First-principles data

According to PBEsol ΔSCF on r2SCAN+rVV10 geometries, a C atom (in C8H19N2OW; bonded to N and 3 C; one of 2 alike) of the adsorbed product of the step O-W(NtBu)2(NMe2)* + H2O → O-W(NtBu)2(OH)* + HNMe2 (earlier: W(NtBu)2(NMe2)2 binds at O-H and loses NMe2 as HNMe2) on (-111)-oriented monoclinic HfO2 after surface hydroxylation (2.3 × 10¹⁴ terminal and 2.3 × 10¹⁴ bridging OH groups/cm²) (coverage 0.76 per nm²) (remark: not checked against measurements; the product may have lower forms) has a core-level C 1s binding-energy shift (relative to C bonded to N and 3 C in gaseous W(NtBu)2(NMe2)2) of -0.09 eV.